## Ga dangling bond (backed by two As and one O) with added NH2 near the interface of Al2O3 on Ga-terminated GaAs(001), 0.7 Å into the GaAs from interface 1, the upper cation-terminated (001) face of GaAs against Al2O3
r²SCAN results
remark: one site in one model; the site was built around H, so may be tight; a lower structure may be missing; the passivant also bonds to other atoms; not checked against measurements
binding energy (positive if bound) relative to a free NH2 radical (charge 0 before and after): 3.86 eV
binding energy (positive if bound) relative to a free NH2 radical (Fermi level at the VBM of GaAs): 3.08 eV
binding energy (positive if bound) relative to a free NH2 radical (Fermi level at mid-gap of GaAs): 3.51 eV
binding energy (positive if bound) relative to a free NH2 radical (Fermi level at the CBM of GaAs): 3.86 eV